DFT results

r2SCAN predicts that B1 CdS has a G$_{VRH}$ of 38.72 GPa, a Young's modulus (Voigt–Reuss–Hill average) of 100.4 GPa, an elastic constant C$_{11}$ of 137.0 GPa, an elastic constant C$_{12}$ of 55.23 GPa, an elastic constant C$_{44}$ of 37.33 GPa and a Poisson's ratio (Voigt–Reuss–Hill average) of 0.297. As measured, CdS (P63mc) has a shear modulus of 15 GPa. As measured, CdS (hexagonal, P63mc) has a Young's modulus of 42 GPa (293 K, polycrystal average from single-crystal data) and a Poisson's ratio of 0.38 (polycrystal, 293 K).
PET-OMat-S (machine-learned potential) gives WNi2Si3 (Pmc21) a G$_{VRH}$ of 90.94 GPa, a Young's modulus (Voigt–Reuss–Hill average) of 233.8 GPa, a max. Γ phonon freq. (computed cell) of 438.5 cm-1, a Poisson's ratio (Voigt–Reuss–Hill average) of 0.285, a polycrystalline longitudinal elastic wave velocity v$_{l}$ of 6.085 km/s and a transverse sound velocity v$_{t}$ of the polycrystalline aggregate of 3.335 km/s.
r2SCAN gives CsIBr (#8) a G$_{VRH}$ of 1.96 GPa, a Young's modulus (Voigt–Reuss–Hill average) of 5.43 GPa, an energy of mixing ΔE$_{mix}$ (reference states: CsBr$_{2}$ and CsI$_{2}$, both in space group C2/m) of -4.672 meV atom⁻¹, a Poisson's ratio (Voigt–Reuss–Hill average) of 0.387, a polycrystalline longitudinal elastic wave velocity v$_{l}$ of 1.735 km/s and a transverse sound velocity v$_{t}$ of the polycrystalline aggregate of 0.745 km/s.
PBEsol predicts that CaZrAs$_{2}$O$_{8}$ (#12) has a G$_{VRH}$ of 36.12 GPa, a Young's modulus (Voigt–Reuss–Hill average) of 89.09 GPa, a max. Γ phonon freq. (computed cell) of 924.9 cm-1, a Poisson's ratio (Voigt–Reuss–Hill average) of 0.233, a polycrystalline longitudinal elastic wave velocity v$_{l}$ of 5.109 km/s and a transverse sound velocity v$_{t}$ of the polycrystalline aggregate of 3.013 km/s.
r2SCAN predicts that Ti4Co3Pd (R-3m) (remark: doubtful) has a G$_{VRH}$ of 63.57 GPa, a Young's modulus (Voigt–Reuss–Hill average) of 167.9 GPa, an elastic constant C$_{11}$ of 247.7 GPa, an elastic constant C$_{12}$ of 119.6 GPa, an elastic constant C$_{13}$ of 102.2 GPa and an elastic constant C$_{33}$ of 261.5 GPa.
PET-OMat-S (machine-learned potential) predicts that Au$_{12}$ZnCu$_{3}$ (#229) has a G$_{VRH}$ of 22.45 GPa, a Young's modulus (Voigt–Reuss–Hill average) of 63.80 GPa, a max. Γ phonon freq. (computed cell) of 147.8 cm-1, an energy of mixing ΔE$_{mix}$ (reference states: Au$_{3}$Cu and Au$_{3}$Zn, both in space group Pm-3m) of -1.936 meV atom⁻¹, a Poisson's ratio (Voigt–Reuss–Hill average) of 0.421 and a polycrystalline longitudinal elastic wave velocity v$_{l}$ of 3.173 km/s.
PET-OMAD-S (machine-learned potential) predicts that Y$_{3}$Sc$_{3}$RhPbSi (#174) has a G$_{VRH}$ of 36.67 GPa, a Young's modulus (Voigt–Reuss–Hill average) of 93.46 GPa, a max. Γ phonon freq. (computed cell) of 238.4 cm-1, an energy of mixing ΔE$_{mix}$ (reference states: Y$_{3}$Sc$_{3}$RhSi$_{2}$ and Y$_{3}$Sc$_{3}$RhPb$_{2}$, both in space group P-62m) of 3.816 meV atom⁻¹, a Poisson's ratio (Voigt–Reuss–Hill average) of 0.275 and a polycrystalline longitudinal elastic wave velocity v$_{l}$ of 4.473 km/s.
PET-OMat-S (machine-learned potential) predicts that L12 ZnPt$_{3}$ (#221) has a G$_{VRH}$ of 58.07 GPa, a Young's modulus (Voigt–Reuss–Hill average) of 158.3 GPa, an elastic constant C$_{11}$ of 242.1 GPa, an elastic constant C$_{12}$ of 168.5 GPa, an elastic constant C$_{44}$ of 78.87 GPa and a Poisson's ratio (Voigt–Reuss–Hill average) of 0.363.
LDA predicts that CsRbO (R3m) (remark: doubtful: it relaxed to a cell whose proportions differ from the given one's by over 8%) has a G$_{VRH}$ of 7.21 GPa, a Young's modulus (Voigt–Reuss–Hill average) of 18.85 GPa, an elastic constant C$_{11}$ of 34.35 GPa, an elastic constant C$_{12}$ of 12.62 GPa, an elastic constant C$_{13}$ of 12.37 GPa and an elastic constant C$_{33}$ of 15.74 GPa.
PBEsol predicts that HgZn$_{4}$SeTe$_{4}$ (#160) has a G$_{VRH}$ of 21.04 GPa, a Young's modulus (Voigt–Reuss–Hill average) of 55.30 GPa, an elastic constant C$_{11}$ of 80.28 GPa, an elastic constant C$_{12}$ of 34.59 GPa, an elastic constant C$_{13}$ of 31.25 GPa and an elastic constant C$_{33}$ of 92.46 GPa.
r2SCAN gives Rh2Co3Ni (C2/m) (remark: doubtful) a G$_{VRH}$ of 108.5 GPa, a Young's modulus (Voigt–Reuss–Hill average) of 280.0 GPa, a Poisson's ratio (Voigt–Reuss–Hill average) of 0.290, a polycrystalline longitudinal elastic wave velocity v$_{l}$ of 6.009 km/s, a transverse sound velocity v$_{t}$ of the polycrystalline aggregate of 3.266 km/s and a Debye temperature (elastic) of 473.7 K.
PET-MAD-S 1.6 (machine-learned potential) gives ZrTi$_{2}$MoGe$_{2}$ (#99) a G$_{VRH}$ of 55.55 GPa, a Young's modulus (Voigt–Reuss–Hill average) of 146.8 GPa, an elastic constant C$_{11}$ of 173.8 GPa, an elastic constant C$_{12}$ of 134.9 GPa, an elastic constant C$_{13}$ of 90.16 GPa and an elastic constant C$_{33}$ of 261.3 GPa.
PBEsol0 predicts that MgS (F-43m) has a G$_{VRH}$ of 20.05 GPa, a Young's modulus (Voigt–Reuss–Hill average) of 54.32 GPa, an elastic constant C$_{11}$ of 76.48 GPa, an elastic constant C$_{12}$ of 55.24 GPa, an elastic constant C$_{44}$ of 30.64 GPa and a Poisson's ratio (Voigt–Reuss–Hill average) of 0.355.
SevenNet-0 (machine-learned potential) predicts that ZrIr2Cu (P4/mmm) has a G$_{VRH}$ of 57.85 GPa, a Young's modulus (Voigt–Reuss–Hill average) of 160.6 GPa, an elastic constant C$_{11}$ of 304.9 GPa, an elastic constant C$_{12}$ of 191.3 GPa, an elastic constant C$_{13}$ of 210.6 GPa and an elastic constant C$_{33}$ of 316.4 GPa.
PET-MAD-S 1.6 (machine-learned potential) gives BaSr3S2H4 (Cm) a G$_{VRH}$ of 32.63 GPa, a Young's modulus (Voigt–Reuss–Hill average) of 78.15 GPa, a max. Γ phonon freq. (computed cell) of 916.2 cm-1, an energy of mixing ΔE$_{mix}$ (reference states: Ba$_{2}$SH$_{2}$ and Sr$_{2}$SH$_{2}$, both in space group P-3m1) of 10.63 meV atom⁻¹, a Poisson's ratio (Voigt–Reuss–Hill average) of 0.198 and a polycrystalline longitudinal elastic wave velocity v$_{l}$ of 4.964 km/s.
PET-OMAD-S (machine-learned potential) gives Ca$_{2}$PtSi (#11) a G$_{VRH}$ of 22.66 GPa, a Young's modulus (Voigt–Reuss–Hill average) of 60.02 GPa, a Poisson's ratio (Voigt–Reuss–Hill average) of 0.324, a polycrystalline longitudinal elastic wave velocity v$_{l}$ of 4.047 km/s, a transverse sound velocity v$_{t}$ of the polycrystalline aggregate of 2.065 km/s and a Debye temperature (elastic) of 239.8 K.
PET-OMAD-S (machine-learned potential) gives Y$_{6}$Pb$_{3}$GeSi$_{4}$ (#1) a G$_{VRH}$ of 19.89 GPa, a Young's modulus (Voigt–Reuss–Hill average) of 54.52 GPa, a max. Γ phonon freq. (computed cell) of 381.9 cm-1, a Poisson's ratio (Voigt–Reuss–Hill average) of 0.370, a polycrystalline longitudinal elastic wave velocity v$_{l}$ of 3.751 km/s and a transverse sound velocity v$_{t}$ of the polycrystalline aggregate of 1.702 km/s.
MACE-MPA-0 (machine-learned potential) predicts that Ce$_{2}$Co$_{3}$IrB$_{4}$C$_{2}$ (#21) has a G$_{VRH}$ of 71.91 GPa, a Young's modulus (Voigt–Reuss–Hill average) of 191.0 GPa, a max. Γ phonon freq. (computed cell) of 1010 cm-1, an energy of mixing ΔE$_{mix}$ (reference states: CeIr$_{2}$B$_{2}$C and CeCo$_{2}$B$_{2}$C, both in space group I4/mmm) of -9.850 meV atom⁻¹, a Poisson's ratio (Voigt–Reuss–Hill average) of 0.328 and a polycrystalline longitudinal elastic wave velocity v$_{l}$ of 5.667 km/s.
MACE-MPA-0 (machine-learned potential) predicts that B4AsP3 (P-43m) has a G$_{VRH}$ of 100.6 GPa, a Young's modulus (Voigt–Reuss–Hill average) of 253.2 GPa, a max. Γ phonon freq. (computed cell) of 612.5 cm-1, an energy of mixing ΔE$_{mix}$ (reference states: BP and BAs, both in space group F-43m) of 7.635 meV atom⁻¹, a Poisson's ratio (Voigt–Reuss–Hill average) of 0.258 and a Vickers hardness (empirical model) of 15.19 GPa.
PET-OMat-S+D3(BJ) (machine-learned potential) gives Hf$_{2}$SSe$_{3}$ (#10) a G$_{VRH}$ of 27.65 GPa, a Young's modulus (Voigt–Reuss–Hill average) of 66.82 GPa and a Poisson's ratio (Voigt–Reuss–Hill average) of 0.208.
PET-OMat-S (machine-learned potential) predicts that Ti$_{6}$V$_{6}$MnCu$_{2}$ (#69) has a G$_{VRH}$ of 32.00 GPa, a Young's modulus (Voigt–Reuss–Hill average) of 89.09 GPa, a max. Γ phonon freq. (computed cell) of 257.3 cm-1, an energy of mixing ΔE$_{mix}$ (reference states: Ti$_{2}$V$_{2}$Mn and Ti$_{2}$V$_{2}$Cu, both in space group I4/mmm) of 5.129 meV atom⁻¹, a Poisson's ratio (Voigt–Reuss–Hill average) of 0.392 and a polycrystalline longitudinal elastic wave velocity v$_{l}$ of 5.492 km/s.
PET-OMat-S (machine-learned potential) predicts that IrRhCoCu (#156) has a G$_{VRH}$ of 93.64 GPa, a Young's modulus (Voigt–Reuss–Hill average) of 243.3 GPa, an elastic constant C$_{11}$ of 367.5 GPa, an elastic constant C$_{12}$ of 134.2 GPa, an elastic constant C$_{13}$ of 119.7 GPa and an elastic constant C$_{33}$ of 338.9 GPa.
MACE-MPA-0 (machine-learned potential) gives ScIn3Al4N8 (P3m1) a G$_{VRH}$ of 64.64 GPa, a Young's modulus (Voigt–Reuss–Hill average) of 169.8 GPa, an elastic constant C$_{11}$ of 242.4 GPa, an elastic constant C$_{12}$ of 107.8 GPa, an elastic constant C$_{13}$ of 96.17 GPa and an elastic constant C$_{33}$ of 280.5 GPa.
SevenNet-0 (machine-learned potential) predicts that Mg$_{12}$Zn$_{2}$In$_{3}$Ga (#174) has a G$_{VRH}$ of 9.73 GPa, a Young's modulus (Voigt–Reuss–Hill average) of 27.02 GPa, a max. Γ phonon freq. (computed cell) of 221.8 cm-1, an energy of mixing ΔE$_{mix}$ (reference states: Mg$_{6}$ZnGa$_{2}$ and Mg$_{6}$ZnIn$_{2}$, both in space group P-62m) of -0.417 meV atom⁻¹, a Poisson's ratio (Voigt–Reuss–Hill average) of 0.389 and a polycrystalline longitudinal elastic wave velocity v$_{l}$ of 3.876 km/s.